Calculated properties

r²SCAN + SOC run on Cs3SrCd2F9 (P-3m1) finished: spin-splitting energy ΔE (VB) = 0.00 meV, linear spin-splitting coefficient for holes = 0.00 eV Å, spin splitting of the conduction band = 0.00 meV, linear spin-splitting coefficient of the conduction band = 0.00 eV Å
r2SCAN run on orthorhombic CuPtY2 (Pmc2_1) finished: interband ε_2 at 3 eV = 9.9, interband ε_2 at 5 eV = 6.8
HSE06 run on monoclinic FeCaBaF7 (P2/c) finished: calculated minimum direct energy gap = 5.27 eV
HSE06 run on FeSe2O5 (C2/c) finished: calculated E_g = 2.7 eV
r²SCAN+U run on triclinic CuFe2As2O10H2 (P-1) finished: shear modulus of elasticity = 44.6 GPa, Young's modulus (Y) = 111 GPa, Poisson coefficient = 0.24, volumetric mass density = 4.34 g/cm³, incompressibility K = 65.9 GPa, universal elastic anisotropy index = 0.82
r2SCAN run on tetragonal Pd9Ti2Ca (P4/mmm) finished: Ti–Pd nearest-neighbor distance = 2.67 Å, d_NN(Pd–Pd) = 2.73 Å, Ca–Pd nearest-neighbor distance = 2.79 Å
r²SCAN + SOC run on monoclinic InBaF5 (P2_1/c) finished: r2SCAN+SOC band gap = 5.84 eV
r2SCAN run on Ba2YScO5 (Cmc21) finished: number of 5p electrons per barium atom in filled states = 5.9, VBM-referenced center of mass of the occupied Ba 5p partial DOS = -10.51 eV, number of 4d electrons per yttrium atom in filled states = 1.3, VBM-referenced center of mass of the occupied Y 4d partial DOS = -1.74 eV, number of 3d electrons per scandium atom in filled states = 1.3, VBM-referenced center of mass of the occupied Sc 3d partial DOS = -1.90 eV